Calculated properties

rhombohedral SrRbCl3 (space group R-3); evGW0@r2SCAN; calculated bandgap: 8.33 eV
tetragonal Ga2CS (space group I-42d), using the Al2CS cell parameters; HSEsol; calculated bandgap: 2.34 eV
monoclinic BaSbAs2 (space group C2/m); HSE; calculated bandgap: 0.00 eV
M'-type TaLuO4, (100)-plane biaxial strain: +2%, cell clamped out of plane; HSE; calculated bandgap: 5.79 eV